Relaxed structures from a DFT study of these cases:
- an N dangling bond (backed by three Ga) with S in place of the N near the interface of SiO2 on the polar faces of GaN
- an N dangling bond (backed by three Ga) near the interface of SiO2 on the polar faces of GaN

They can include metastable forms and reference structures, such as a clean host or a free molecule. Learned potentials proposed many of the starting structures, and made any amorphous part.

A periodic cell (Ga79H5N74O73SSi33, charge +4), relaxed in r2SCAN:
265
Lattice="11.4786 0 0 -0.4415 11.4701 0 0.483 -0.349 25.1699" pbc="T T T"
S 7.186 1.968 0.42
N 2.298 8.852 0.422
N 8.473 7.191 0.514
N 4.579 11.095 0.576
N 9.419 4.214 0.698
N 3.232 5.75 0.717
N 0.131 6.501 0.703
N 5.415 8.039 0.667
N 1.905 0.459 0.843
N 6.241 4.958 0.754
N 10.712 9.566 0.83
N 7.73 10.34 0.823
N 10.359 1.184 0.896
N 4.067 2.745 0.95
N 1.006 3.481 0.851
Ga 10.259 7.741 1.247
Ga 4.053 9.343 1.201
Ga 3.727 0.889 1.334
Ga 8.033 5.442 1.282
Ga 1.878 7.083 1.257
Ga 7.215 8.534 1.308
Ga 1.029 10.093 1.312
Ga 6.727 0 1.401
Ga 2.738 4.025 1.442
Ga 11.15 4.775 1.362
Ga 4.987 6.266 1.384
Ga 0.602 1.708 1.493
Ga 9.116 2.478 1.461
Ga 5.782 3.304 1.548
Ga 9.458 10.894 1.478
N 10.256 7.779 3.247
N 4.093 9.326 3.214
N 6.753 0.122 3.337
N 3.685 0.9 3.323
N 11.154 4.734 3.326
N 8.064 5.499 3.269
N 4.987 6.273 3.325
N 1.903 7.054 3.25
N 7.194 8.54 3.273
N 1.027 10.077 3.281
N 0.591 1.686 3.421
N 8.966 2.445 3.39
N 5.861 3.211 3.444
N 2.768 3.99 3.377
N 9.421 10.851 3.41
Ga 0.127 6.533 3.908
Ga 8.514 7.27 3.938
Ga 5.419 8.066 3.927
Ga 2.352 8.822 3.93
Ga 10.748 9.544 3.942
Ga 1.92 0.378 3.963
Ga 10.304 1.162 4.029
Ga 7.193 1.908 3.985
Ga 4.074 2.682 4.01
Ga 1.002 3.481 4.003
Ga 9.386 4.256 3.975
Ga 6.321 5.02 3.994
Ga 3.217 5.783 3.956
Ga 7.648 10.312 3.971
Ga 4.539 11.083 3.961
N 1.901 0.385 5.922
N 7.179 1.918 5.928
N 1.004 3.466 5.942
N 9.379 4.247 5.925
N 6.308 5.007 5.94
N 3.232 5.768 5.911
N 0.133 6.526 5.888
N 8.51 7.279 5.906
N 5.43 8.055 5.903
N 2.355 8.832 5.9
N 10.752 9.561 5.902
N 7.64 10.326 5.925
N 4.55 11.094 5.924
N 10.293 1.165 5.973
N 4.081 2.696 5.961
Ga 8.942 2.453 6.542
Ga 11.155 4.738 6.541
Ga 1.907 7.048 6.51
Ga 10.273 7.798 6.54
Ga 6.76 0.133 6.569
Ga 3.655 0.894 6.565
Ga 0.6 1.675 6.576
Ga 5.865 3.217 6.558
Ga 2.757 3.998 6.565
Ga 8.059 5.515 6.601
Ga 4.987 6.281 6.581
Ga 7.191 8.552 6.577
Ga 4.116 9.318 6.579
Ga 1.017 10.088 6.581
Ga 9.417 10.822 6.552
N 6.773 0.132 8.525
N 3.65 0.896 8.516
N 0.615 1.666 8.533
N 8.928 2.449 8.469
N 5.854 3.219 8.505
N 2.726 4.004 8.519
N 11.153 4.712 8.495
N 1.938 7.043 8.454
N 10.272 7.794 8.498
N 7.206 8.552 8.541
N 9.442 10.806 8.5
N 8.041 5.503 8.563
N 4.996 6.266 8.554
N 4.137 9.311 8.554
N 1.024 10.091 8.561
Ga 10.278 1.166 9.031
Ga 0.162 6.52 9.006
Ga 7.175 1.936 9.144
Ga 4.067 2.713 9.073
Ga 9.38 4.21 9.144
Ga 2.349 8.804 9.149
Ga 4.557 11.126 9.141
Ga 0.983 3.446 9.208
Ga 3.222 5.766 9.172
Ga 8.522 7.279 9.209
Ga 5.472 8.026 9.224
Ga 10.755 9.541 9.222
Ga 7.684 10.335 9.181
Ga 1.917 0.394 9.252
Ga 6.277 4.969 9.251
N 10.24 1.184 10.903
N 0.243 6.524 10.882
N 3.997 2.754 10.959
N 7.135 1.947 11.087
N 9.375 4.199 11.079
N 3.241 5.754 11.13
N 2.391 8.801 11.108
N 7.75 10.357 11.127
N 4.544 11.15 11.114
N 0.909 3.425 11.247
N 8.523 7.262 11.177
N 5.494 8.046 11.233
N 1.938 0.409 11.299
N 6.23 4.94 11.254
N 10.796 9.483 11.253
Ga 4.151 9.348 11.524
Ga 11.113 4.843 11.641
Ga 6.806 0.158 11.725
Ga 8.926 2.411 11.691
Ga 1.909 7.018 11.744
Ga 10.35 7.601 11.706
Ga 9.537 10.908 11.705
Ga 3.761 1.039 11.775
Ga 0.429 1.555 11.757
Ga 5.735 3.108 11.757
Ga 2.733 3.981 11.781
Ga 8.025 5.447 11.781
Ga 7.279 8.608 11.904
Ga 1.089 10.046 11.932
Ga 4.954 6.268 11.971
O 10.655 6.067 13.067
O 10.973 0.333 13.192
O 4.899 2.01 13.2
H 2.776 3.945 13.325
H 1.74 6.903 13.292
O 8.911 1.942 13.434
O 6.188 11.213 13.44
O 8.209 5.29 13.556
O 7.41 8.885 13.694
O 1.446 9.744 13.662
O 4.842 6.365 13.781
Si 9.817 0.905 14.276
Si 9.624 5.571 14.262
Si 7.082 10.302 14.431
O 8.508 11.074 14.725
Si 4.974 2.394 14.818
O 3.109 8.015 14.822
O 6.062 3.613 14.858
O 10.179 4.219 14.912
Si 2.372 9.464 14.942
O 3.565 10.574 14.941
Si 3.929 6.637 15.089
O 2.811 5.428 15.189
O 3.509 2.876 15.307
O 9.638 6.811 15.288
O 10.561 1.659 15.484
O 5.434 1.153 15.725
O 0.988 3.446 15.661
O 6.105 10.198 15.726
Si 10.893 3.186 15.936
Si 2.486 3.988 15.894
O 7.363 5.838 16.006
Si 4.735 11.034 15.982
Si 6.781 4.306 16.153
O 1.536 9.523 16.3
Si 8.514 6.936 16.44
O 4.737 6.756 16.514
O 8.179 8.515 16.632
O 7.912 3.292 16.683
O 10.494 9.85 16.837
O 5.611 4.436 17.275
O 10.351 3.371 17.46
O 2.63 4.207 17.458
Si 0.478 9.561 17.501
Si 9.014 9.637 17.478
O 4.208 10.768 17.482
O 8.106 10.964 17.656
Si 5.267 5.923 17.846
O 9.11 6.465 17.865
Si 8.82 3.201 18.039
O 0.512 8.135 18.285
O 0.899 10.755 18.527
O 6.597 6.43 18.66
O 8.585 1.811 18.803
Si 2.741 4.894 18.902
O 4.064 5.835 18.915
Si 4.873 -0.18 19.002
Si 8.004 0.315 18.963
O 9.364 9.177 19
O 6.409 0.292 19.099
O 8.337 4.353 19.08
Si 8.127 5.962 19.056
O 3.964 1.145 19.248
O 1.458 5.808 19.231
Si 0.977 7.308 19.597
O 2.9 3.644 19.89
Si 1.16 -0.149 20.04
O 4.044 10.07 20.03
O 1.571 1.411 20.196
Si 3.055 2.081 20.21
O 2.242 8.08 20.253
Si 9.398 10.087 20.349
O 8.123 11.07 20.315
O 8.582 6.602 20.461
O 10.678 11.062 20.495
O 11.22 7.155 20.652
Si 2.859 9.409 20.931
O 1.697 10.528 21.06
Si 9.753 7.363 21.281
O 9.422 8.941 21.481
O 3.813 2.14 21.646
O 5.487 0.141 22.302
O 3.25 8.992 22.476
Si 4.749 1.488 22.743
O 9.686 6.739 22.814
O 5.725 8.941 23.354
O 5.882 2.409 23.494
O 4.959 4.524 23.456
O 11.109 4.578 23.529
O 1.146 7.629 23.472
O 9.836 2.235 23.581
O 8.424 4.45 23.646
O 2.338 5.002 23.572
O 1.145 1.207 23.736
O 6.978 6.512 23.662
Ga 5.616 10.678 23.742
O 7.379 11.137 23.681
O 4.299 6.892 23.772
O 8.3 8.58 23.846
Si 2.277 8.712 23.756
O 9.947 10.62 23.847
O 3.729 0.932 23.924
Ga 0.779 5.9 23.893
Si 8.555 6.998 23.93
O 1.572 10.18 23.888
Si 9.843 3.765 24.034
Ga 6.662 4.164 23.97
Ga 10.879 0.875 24.062
Si 3.769 5.384 24.095
Si 5.755 7.553 24.062
Si 2.303 0.251 24.248
Si 8.473 10.12 24.207
H 1.499 3.083 24.995
H 11.146 9.34 24.983
H 4.652 2.43 25.105

A periodic cell (Ga79H5N74O73SSi33, charge +2), relaxed in r2SCAN:
265
Lattice="11.4786 0 0 -0.4415 11.4701 0 0.483 -0.349 25.1699" pbc="T T T"
S 7.199 1.966 0.448
N 2.303 8.851 0.429
N 8.476 7.185 0.514
N 4.586 11.092 0.579
N 9.427 4.212 0.703
N 3.232 5.75 0.727
N 0.136 6.501 0.713
N 5.418 8.033 0.674
N 1.912 0.457 0.848
N 6.244 4.945 0.757
N 10.717 9.564 0.832
N 7.733 10.338 0.819
N 10.365 1.185 0.903
N 1.012 3.479 0.854
N 4.079 2.744 0.957
Ga 4.06 9.341 1.206
Ga 3.736 0.887 1.337
Ga 8.033 5.433 1.28
Ga 1.885 7.08 1.267
Ga 10.262 7.739 1.253
Ga 7.218 8.531 1.309
Ga 1.034 10.091 1.317
Ga 6.733 -0.001 1.404
Ga 2.748 4.021 1.445
Ga 11.154 4.772 1.369
Ga 4.995 6.254 1.384
Ga 0.607 1.705 1.5
Ga 9.12 2.478 1.475
Ga 9.461 10.893 1.479
Ga 5.796 3.294 1.566
N 10.257 7.779 3.249
N 4.095 9.325 3.217
N 6.757 0.119 3.342
N 3.688 0.899 3.326
N 11.156 4.734 3.33
N 8.066 5.497 3.27
N 4.99 6.271 3.326
N 1.904 7.054 3.256
N 7.197 8.54 3.272
N 1.028 10.075 3.283
N 0.595 1.684 3.425
N 8.972 2.446 3.402
N 2.77 3.988 3.379
N 9.423 10.85 3.41
N 5.863 3.21 3.46
Ga 0.128 6.533 3.912
Ga 8.514 7.268 3.94
Ga 5.42 8.064 3.928
Ga 2.354 8.822 3.935
Ga 10.749 9.543 3.944
Ga 1.923 0.378 3.966
Ga 10.307 1.162 4.033
Ga 7.197 1.907 3.989
Ga 4.076 2.681 4.016
Ga 1.005 3.481 4.006
Ga 9.387 4.257 3.98
Ga 6.322 5.02 3.999
Ga 3.22 5.781 3.958
Ga 7.65 10.311 3.974
Ga 4.541 11.082 3.965
N 1.9 0.384 5.923
N 7.179 1.918 5.932
N 1.002 3.466 5.941
N 9.378 4.248 5.929
N 6.309 5.008 5.943
N 3.233 5.767 5.909
N 0.132 6.526 5.889
N 8.509 7.28 5.906
N 5.43 8.055 5.902
N 2.355 8.833 5.901
N 10.752 9.56 5.902
N 7.64 10.325 5.927
N 4.549 11.094 5.926
N 10.293 1.164 5.976
N 4.079 2.696 5.964
Ga 8.942 2.452 6.542
Ga 11.156 4.737 6.542
Ga 1.91 7.046 6.512
Ga 10.274 7.796 6.542
Ga 6.76 0.132 6.569
Ga 3.655 0.893 6.565
Ga 0.601 1.674 6.576
Ga 5.865 3.217 6.558
Ga 2.756 3.998 6.566
Ga 8.06 5.515 6.604
Ga 4.987 6.28 6.582
Ga 7.191 8.551 6.578
Ga 4.117 9.316 6.579
Ga 1.018 10.086 6.581
Ga 9.418 10.82 6.553
N 1.932 7.046 8.448
N 6.768 0.136 8.526
N 3.645 0.899 8.516
N 0.61 1.667 8.532
N 8.923 2.451 8.469
N 5.848 3.224 8.505
N 2.719 4.009 8.515
N 11.145 4.715 8.49
N 4.99 6.271 8.55
N 10.266 7.797 8.499
N 7.2 8.555 8.542
N 9.438 10.808 8.5
N 8.036 5.507 8.566
N 4.132 9.314 8.553
N 1.019 10.092 8.561
Ga 10.271 1.169 9.027
Ga 0.16 6.521 9.007
Ga 7.168 1.942 9.141
Ga 4.059 2.719 9.07
Ga 9.374 4.214 9.14
Ga 4.551 11.129 9.138
Ga 1.911 0.396 9.246
Ga 0.977 3.451 9.202
Ga 6.269 4.977 9.248
Ga 3.218 5.77 9.179
Ga 8.515 7.283 9.21
Ga 5.465 8.028 9.22
Ga 2.342 8.801 9.15
Ga 10.75 9.543 9.221
Ga 7.678 10.338 9.178
N 10.231 1.185 10.901
N 0.227 6.527 10.877
N 3.986 2.761 10.954
N 7.125 1.954 11.086
N 9.362 4.204 11.076
N 3.227 5.766 11.121
N 2.38 8.804 11.104
N 7.741 10.364 11.123
N 4.536 11.153 11.115
N 0.897 3.43 11.234
N 8.512 7.268 11.181
N 5.486 8.051 11.234
N 1.93 0.411 11.297
N 6.218 4.95 11.255
N 10.79 9.487 11.255
Ga 4.137 9.348 11.51
Ga 11.102 4.847 11.628
Ga 6.801 0.16 11.717
Ga 0.423 1.563 11.741
Ga 8.919 2.415 11.682
Ga 5.723 3.117 11.745
Ga 10.345 7.602 11.695
Ga 9.532 10.909 11.696
Ga 3.751 1.047 11.764
Ga 2.721 3.993 11.785
Ga 8.017 5.451 11.776
Ga 1.896 7.015 11.765
Ga 7.272 8.616 11.901
Ga 1.088 10.043 11.93
Ga 4.932 6.272 11.97
O 10.639 6.058 13.065
O 10.966 0.339 13.191
O 4.882 2.029 13.201
H 2.739 3.944 13.32
H 1.678 6.927 13.291
O 8.921 1.972 13.435
O 6.194 11.273 13.446
O 8.19 5.3 13.557
O 7.405 8.916 13.691
O 1.444 9.756 13.667
O 4.819 6.368 13.784
Si 9.817 0.922 14.268
Si 9.606 5.577 14.255
Si 7.073 10.335 14.416
O 8.503 11.099 14.734
Si 4.959 2.412 14.813
O 6.055 3.627 14.858
O 10.151 4.235 14.937
O 3.137 8.052 14.855
Si 2.375 9.483 14.942
O 3.55 10.615 14.94
Si 3.925 6.657 15.103
O 2.805 5.463 15.247
O 3.501 2.901 15.312
O 9.625 6.823 15.28
O 10.567 1.672 15.48
O 5.425 1.181 15.734
O 0.977 3.48 15.667
O 6.099 10.223 15.717
Si 10.887 3.2 15.937
Si 2.482 4.013 15.909
O 7.361 5.839 16.013
Si 4.73 11.06 15.974
Si 6.773 4.31 16.153
O 1.537 9.547 16.303
Si 8.509 6.941 16.437
O 4.753 6.771 16.523
O 8.173 8.518 16.643
O 7.901 3.292 16.688
O 10.49 9.854 16.837
O 5.609 4.438 17.281
O 10.344 3.366 17.467
O 2.622 4.158 17.485
Si 0.478 9.568 17.5
Si 9.011 9.642 17.479
O 4.209 10.786 17.477
O 8.102 10.968 17.662
Si 5.26 5.928 17.846
O 9.108 6.464 17.861
Si 8.811 3.202 18.04
O 0.51 8.139 18.279
O 0.89 10.761 18.532
O 6.592 6.431 18.665
O 8.573 1.813 18.809
Si 2.739 4.878 18.91
O 4.059 5.825 18.916
Si 4.864 -0.178 19.002
Si 7.998 0.315 18.97
O 9.365 9.185 19.001
O 6.404 0.288 19.111
O 8.334 4.356 19.082
Si 8.122 5.965 19.052
O 1.453 5.804 19.218
O 3.963 1.151 19.254
Si 0.975 7.303 19.588
O 2.895 3.649 19.926
Si 1.163 -0.148 20.049
O 4.028 10.06 20.008
O 1.581 1.408 20.215
Si 3.065 2.084 20.235
O 2.239 8.072 20.244
O 8.124 11.072 20.319
Si 9.401 10.091 20.353
O 8.579 6.61 20.453
O 10.676 11.072 20.499
O 11.215 7.149 20.641
Si 2.858 9.398 20.929
O 1.69 10.511 21.06
Si 9.751 7.359 21.282
O 9.432 8.94 21.478
O 3.839 2.136 21.657
O 5.426 0.08 22.298
O 3.252 8.968 22.463
Si 4.775 1.468 22.752
O 9.673 6.728 22.804
O 5.736 8.933 23.364
O 5.944 2.343 23.476
O 4.956 4.508 23.493
O 11.097 4.6 23.532
O 1.147 7.634 23.481
O 9.861 2.243 23.569
O 2.342 5.01 23.579
O 1.152 1.195 23.736
O 8.41 4.431 23.658
O 6.979 6.522 23.661
Ga 5.632 10.673 23.735
O 7.39 11.126 23.656
O 4.284 6.902 23.792
O 8.334 8.581 23.844
Si 2.293 8.703 23.762
O 9.955 10.626 23.849
O 3.734 0.959 23.942
Ga 0.786 5.902 23.912
Si 8.55 6.995 23.931
O 1.609 10.181 23.885
Si 9.843 3.766 24.038
Ga 6.647 4.074 23.975
Ga 10.883 0.88 24.078
Si 3.779 5.383 24.103
Si 5.751 7.547 24.07
Si 8.479 10.122 24.203
Si 2.319 0.255 24.255
H 1.507 3.081 25
H 11.15 9.336 24.984
H 4.663 2.427 25.112

A periodic cell (Ga79H5N74O73SSi33), relaxed in r2SCAN:
265
Lattice="11.4786 0 0 -0.4415 11.4701 0 0.483 -0.349 25.1699" pbc="T T T"
N 2.303 8.855 0.434
S 7.211 1.972 0.469
N 8.474 7.189 0.512
N 4.586 11.096 0.579
N 9.432 4.216 0.706
N 3.223 5.76 0.745
N 0.136 6.509 0.726
N 5.418 8.031 0.68
N 1.916 0.467 0.849
N 6.245 4.936 0.756
N 10.718 9.573 0.829
N 7.73 10.343 0.812
N 10.367 1.194 0.908
N 1.016 3.485 0.858
N 4.088 2.751 0.97
Ga 4.064 9.346 1.207
Ga 3.743 0.894 1.34
Ga 8.026 5.43 1.274
Ga 1.886 7.087 1.28
Ga 10.259 7.747 1.257
Ga 7.217 8.537 1.309
Ga 1.037 10.101 1.316
Ga 6.732 0.009 1.404
Ga 11.153 4.776 1.374
Ga 5 6.243 1.381
Ga 0.608 1.71 1.506
Ga 9.112 2.483 1.491
Ga 2.753 4.025 1.453
Ga 9.457 10.902 1.478
Ga 5.808 3.294 1.581
N 10.257 7.786 3.249
N 4.097 9.329 3.218
N 6.759 0.121 3.345
N 3.692 0.904 3.33
N 11.159 4.739 3.332
N 8.069 5.502 3.268
N 4.992 6.274 3.326
N 1.904 7.062 3.263
N 7.198 8.545 3.271
N 1.029 10.082 3.282
N 0.599 1.689 3.428
N 8.979 2.453 3.417
N 2.772 3.992 3.384
N 9.423 10.857 3.409
N 5.864 3.214 3.473
Ga 0.128 6.539 3.916
Ga 8.514 7.272 3.94
Ga 5.421 8.067 3.926
Ga 2.355 8.829 3.937
Ga 10.749 9.551 3.945
Ga 1.925 0.385 3.969
Ga 10.31 1.169 4.038
Ga 7.201 1.912 3.992
Ga 4.078 2.687 4.022
Ga 1.006 3.486 4.011
Ga 9.389 4.264 3.986
Ga 6.325 5.025 4.002
Ga 3.223 5.787 3.96
Ga 7.65 10.317 3.975
Ga 4.544 11.087 3.967
N 1.904 0.386 5.924
N 7.183 1.92 5.935
N 1.003 3.468 5.94
N 9.379 4.253 5.931
N 6.312 5.012 5.944
N 3.235 5.771 5.905
N 0.133 6.529 5.888
N 8.511 7.284 5.905
N 5.433 8.059 5.9
N 2.358 8.836 5.899
N 10.755 9.563 5.901
N 7.644 10.328 5.929
N 4.553 11.096 5.928
N 10.297 1.166 5.98
N 4.081 2.698 5.967
Ga 8.946 2.455 6.541
Ga 11.156 4.739 6.545
Ga 1.913 7.046 6.513
Ga 10.276 7.798 6.542
Ga 6.764 0.135 6.569
Ga 3.658 0.896 6.566
Ga 0.605 1.677 6.576
Ga 5.867 3.22 6.558
Ga 2.756 4.003 6.568
Ga 8.062 5.518 6.605
Ga 4.989 6.282 6.582
Ga 7.194 8.552 6.576
Ga 4.119 9.317 6.579
Ga 1.022 10.086 6.581
Ga 9.423 10.822 6.554
N 1.935 7.048 8.44
N 6.771 0.138 8.527
N 3.649 0.9 8.515
N 0.614 1.669 8.532
N 8.927 2.453 8.469
N 5.852 3.227 8.505
N 2.724 4.012 8.506
N 11.148 4.716 8.486
N 4.994 6.275 8.544
N 10.268 7.799 8.495
N 7.203 8.557 8.541
N 9.44 10.811 8.502
N 8.04 5.51 8.566
N 4.134 9.316 8.552
N 1.022 10.092 8.559
Ga 10.274 1.173 9.023
Ga 0.165 6.523 9.009
Ga 7.17 1.947 9.137
Ga 4.057 2.728 9.069
Ga 9.379 4.219 9.137
Ga 4.552 11.131 9.133
Ga 1.914 0.396 9.238
Ga 0.983 3.46 9.196
Ga 6.269 4.984 9.244
Ga 3.22 5.774 9.186
Ga 8.518 7.285 9.206
Ga 5.466 8.028 9.214
Ga 2.342 8.796 9.15
Ga 10.752 9.543 9.214
Ga 7.68 10.341 9.174
N 10.237 1.184 10.901
N 0.229 6.522 10.874
N 3.991 2.759 10.951
N 7.129 1.955 11.086
N 9.361 4.203 11.075
N 3.23 5.766 11.108
N 2.379 8.798 11.1
N 7.744 10.366 11.122
N 4.539 11.15 11.113
N 0.905 3.43 11.219
N 8.514 7.269 11.182
N 5.489 8.05 11.234
N 1.933 0.406 11.295
N 6.218 4.954 11.255
N 10.794 9.486 11.251
Ga 4.134 9.341 11.492
Ga 11.11 4.843 11.612
Ga 6.804 0.158 11.707
Ga 3.753 1.048 11.749
Ga 0.438 1.573 11.713
Ga 8.925 2.414 11.675
Ga 5.723 3.118 11.729
Ga 10.354 7.594 11.679
Ga 9.541 10.906 11.687
Ga 2.725 3.999 11.799
Ga 8.02 5.448 11.77
Ga 1.898 6.999 11.795
Ga 7.276 8.616 11.892
Ga 1.097 10.033 11.921
Ga 4.918 6.266 11.963
O 10.63 6.041 13.062
O 10.958 0.321 13.194
O 4.879 2.03 13.205
H 2.745 3.937 13.322
H 1.681 6.927 13.302
O 6.643 -0.172 13.445
O 8.931 1.979 13.436
O 8.177 5.301 13.559
O 7.408 8.929 13.686
O 1.45 9.756 13.666
O 4.804 6.371 13.788
Si 9.599 5.574 14.244
Si 9.819 0.919 14.26
Si 7.071 10.347 14.406
Si 4.953 2.414 14.808
O 8.494 11.112 14.754
O 6.051 3.629 14.861
O 3.163 8.075 14.903
Si 2.379 9.489 14.94
O 3.539 10.64 14.941
O 10.13 4.239 14.958
Si 3.929 6.666 15.115
O 3.503 2.902 15.328
O 2.813 5.479 15.306
O 9.618 6.822 15.275
O 10.575 1.671 15.474
O 5.43 1.19 15.738
O 0.973 3.496 15.665
O 6.092 10.225 15.707
Si 10.886 3.2 15.932
Si 2.485 4.017 15.917
O 7.359 5.832 16.021
Si 4.729 11.07 15.965
Si 6.769 4.305 16.153
O 1.528 9.562 16.299
Si 8.507 6.935 16.432
O 4.776 6.776 16.533
O 8.165 8.511 16.647
O 7.897 3.285 16.69
O 10.48 9.855 16.834
O 5.611 4.429 17.288
O 10.343 3.35 17.469
O 2.61 4.109 17.502
Si 0.471 9.57 17.492
Si 9.002 9.64 17.475
O 4.212 10.789 17.469
O 8.089 10.963 17.663
Si 5.257 5.92 17.847
O 9.104 6.459 17.858
Si 8.81 3.193 18.037
O 0.496 8.136 18.267
O 0.879 10.76 18.529
O 6.588 6.418 18.675
O 8.564 1.806 18.81
Si 2.729 4.857 18.91
O 4.049 5.805 18.91
Si 4.853 -0.185 18.999
Si 7.987 0.308 18.973
O 9.359 9.185 18.996
O 6.394 0.279 19.118
O 8.339 4.35 19.08
Si 8.121 5.958 19.051
O 3.953 1.144 19.248
O 1.442 5.794 19.195
Si 0.968 7.293 19.573
O 2.877 3.643 19.943
O 4.011 10.038 19.98
Si 1.163 -0.157 20.051
O 1.587 1.394 20.228
O 2.237 8.057 20.216
Si 3.072 2.077 20.252
O 8.119 11.064 20.317
O 8.579 6.609 20.445
Si 9.4 10.088 20.351
O 10.67 11.075 20.489
O 11.21 7.137 20.628
Si 2.856 9.377 20.923
O 1.677 10.479 21.051
Si 9.75 7.351 21.284
O 9.442 8.935 21.469
O 3.866 2.137 21.65
O 5.296 0 22.301
O 3.245 8.913 22.439
Si 4.806 1.457 22.752
O 9.659 6.72 22.796
O 6.047 2.256 23.393
O 5.736 8.931 23.377
O 11.08 4.631 23.538
O 1.126 7.661 23.5
O 9.886 2.26 23.552
O 4.929 4.457 23.576
O 2.338 5.038 23.585
O 7.384 11.116 23.623
O 1.152 1.187 23.73
O 8.388 4.417 23.672
O 6.978 6.54 23.652
Ga 5.628 10.68 23.715
O 4.277 6.906 23.807
O 8.363 8.587 23.838
Si 2.307 8.701 23.765
O 9.949 10.642 23.845
Ga 0.784 5.918 23.933
Si 8.541 6.998 23.933
O 1.678 10.204 23.868
O 3.732 1.043 23.966
Si 9.835 3.775 24.042
Ga 6.625 3.951 23.959
Ga 10.883 0.893 24.096
Si 3.784 5.382 24.12
Si 5.746 7.544 24.077
Si 8.473 10.132 24.197
Si 2.344 0.282 24.257
H 1.513 3.087 25.003
H 11.147 9.342 24.981
H 4.649 2.435 25.124
